Ga3Ni12Ti in P4/mmm | r2SCAN meta-GGA | Ti-3d N(E_F) per eV per Ti atom 0.24 | Ni-3d N(E_F) per eV per Ni atom 0.68 | Ga-4s N(E_F) per eV per Ga atom 0.065 | Ga-4p N(E_F) per eV per Ga atom 0.12
BaZn3P3 in Pm-3n | r2SCAN meta-GGA (remark: metallic, and in good metals electrons carry most of the heat) | Pugh ratio (K/G) 5.14 | longitudinal acoustic velocity 4.25 km s⁻¹ | transverse speed of sound 1.67 km s⁻¹ | mean acoustic wave velocity 1.89 km s⁻¹ | θ_D 203 K | minimum lattice contribution to the thermal conductivity 0.55 W/m-K
CdAgNaCl4 in Imma | r²SCAN+rVV10 shifted to the HSE06 gap | refractive index n (λ → ∞) 1.77 | high-frequency dielectric constant 3.15 | n(589 nm) 1.81 | birefringence in the long-wavelength limit 0.021 | birefringence at 589 nm 0.022 | Abbe number V_d 33
MgNi2IrB in P4/mmm | r2SCAN meta-GGA (remark: metallic, and in good metals electrons carry most of the heat) | Pugh ratio (K/G) 2.04 | longitudinal acoustic velocity 5.73 km s⁻¹ | transverse speed of sound 3.12 km s⁻¹ | mean acoustic wave velocity 3.48 km s⁻¹ | θ_D 452 K | minimum lattice contribution to the thermal conductivity 1.3 W/m-K
La6As2SeS3 in C2/m | r²SCAN+rVV10 | ρλ along the worst axis 22.6 ×10⁻¹⁶ Ω m²
ZrBaCl6 in C2/c | r²SCAN+rVV10 | electron effective mass m_n* (density of states) 5.4 m₀ | effective DOS N_c (T = 300 K) 3.2e+20 cm^-3 | energy of the next conduction band above the lowest one 0.07 eV | effective mass (holes) 6.5 m₀ | valence band DOS mass 7.3 m₀ | 300 K effective density of valence-band states N_V 5e+20 cm^-3
ZnAgPd2Sc4 in R-3m | r2SCAN meta-GGA | Sc-3d N(E_F) per eV per Sc atom 0.76 | Pd-4d N(E_F) per eV per Pd atom 0.19 | Ag-4d N(E_F) per eV per Ag atom 0.074 | Zn-3d N(E_F) per eV per Zn atom 0.013
CdLiBO3 in P-1 | r2SCAN meta-GGA | electron effective mass m_n* (density of states) 0.48 m₀ | effective DOS N_c (T = 300 K) 8.5e+18 cm^-3 | energy of the next conduction band above the lowest one 3.18 eV | effective mass (holes) 4.3 m₀ | valence band DOS mass 7.3 m₀ | 300 K effective density of valence-band states N_V 5e+20 cm^-3